formula & space group & theory & result \\
\hline
NiYGe3 & Cmmm & DFT-PBE & magnetic moment 0.0 μB per atom \\
zinc gallium sulfide & Cccm & DFT-PBEsol & formation energy -0.5 eV per atom \\